First-principles data

| formula | space group | method | remark | highest Γ-point phonon frequency [1/cm] |
|---|---|---|---|---|
| Pd3W | Pm-3n | EAM (force field) | without LO-TO splitting | 265 |